formula	space group	functional	adsorption energy of H by HSE06+D4 [eV]
cubic NiSn₂ (111)	Fm3̄m, no. 225	the study of adsorption in HSE06+D4 (starting from r2SCAN's structures)	-0.06